Within PBEsol+D3(BJ), a 2D sheet of BiSb₃Te₄Se₂ is found to have an ionization energy of 4.82 eV. Within DFT (PBE), a (001) slab of monoclinic magnesium titanium oxide MgTiO₃ (C2/m) (6.4 Å thick) is found to have an ionization energy of 6.89 eV. Within DFT (PBEsol), a (112̄0) slab of rhombohedral ordered AlP₀.₅As₀.₅ (R3m) (3.9 Å thick) is found to have an ionization energy of 5.84 eV. A (101̄0) slab of rhombohedral SiO₂ (R32) (4.6 Å thick) was studied in DFT (PBE), where its ionization energy equals 7.08 eV. In experiments on SiO2 (amorphous), the ionisation energy is 9.4 eV. A 2D sheet of ordered Mo₀.₇₅W₀.₂₅STe was studied in PBE0@PBE (remark: doubtful), where its ionization energy equals 6.38 eV. A (010) slab of monoclinic sodium silver indium sulfide Na₂AgIn₃S₆ (C2/m) (17.0 Å thick) was studied in HSE06@PBE, where its ionization energy equals 5.59 eV. A (110) slab of cubic Rb-Au compound RbAu (Pm3̄m) (11.9 Å thick) was studied in vdW-DF-C09, where its ionization energy equals 2.18 eV. Within DFT (PBE), a (112̄0) slab of rhombohedral GaInNAs (R3m) (7.4 Å thick) is found to have an ionization energy of 4.59 eV. Within RPBE, a (100) slab of monoclinic Si₅C₃Ge₂ (C2) (15.3 Å thick) is found to have an ionization energy of 4.49 eV. A 2D sheet of β-MgCl₂ (2L) was studied in DFT-LDA, where its ionization energy equals 8.36 eV. A (112̄0) slab of trigonal ordered ZnS₀.₅Se₀.₅ (P3m1) (5.9 Å thick) was studied in HSE06 hybrid DFT, where its ionization energy equals 6.72 eV. A (100) slab of β-NaFeO2-type ZnGeN₂ (13.6 Å thick) was studied in HSE06@PBE, where its ionization energy equals 6.47 eV. Within DFT (PBEsol), a (001) slab of orthorhombic BiPO₄ (Cmcm) (3.6 Å thick) is found to have an ionization energy of 7.10 eV. A sheet of SnGeS2Se2 was studied in DFT (PBEsol) (remark: doubtful), where its ionization energy equals 6.10 eV. A (001) slab of rock-salt MgS (7.8 Å thick) was studied in HSE06@PBE, where its ionization energy equals 6.26 eV. Within r2SCAN meta-GGA, the (110) surface of LaSO (Cmce) (13.4 Å film) is found to have an ionization energy of 3.70 eV. A (112̄0) slab of wurtzite SnC (P6₃mc) (H-terminated 7.1 Å slab) was studied in DFT (PBEsol), where its ionization energy equals 4.77 eV. The (001) surface of cubic CoSe2 (Pa-3) (5.8 Å film) was studied in r2SCAN meta-GGA, where its ionization energy equals 5.19 eV. Within DFT (PBEsol), a (100) slab of monoclinic ordered Zr₀.₅Ti₀.₅O₂ (P2₁) (9.9 Å thick) is found to have an ionization energy of 7.31 eV. Within HSE06@PBE, a (110) slab of zircon-type HfSiO₄ (9.3 Å thick) is found to have an ionization energy of 9.18 eV. Within r2SCAN meta-GGA, the (110) surface of Zn3SO2 (Cmc21) (15.3 Å film) is found to have an ionization energy of 6.58 eV. A (110) slab of monoclinic gallium niobium oxide GaNbO₄ (C2/m) (10.8 Å thick) was studied in DFT (PBEsol), where its ionization energy equals 7.21 eV. A (112̄0) slab of trigonal In₂NP (P3m1) (5.8 Å thick) was studied in HSE06 hybrid DFT, where its ionization energy equals 5.69 eV. Within HSE06+D3(BJ), the (110) surface of 3C-SiC (F-43m) (15.4 Å film, hydrogen-capped) is found to have an ionization energy of 5.71 eV.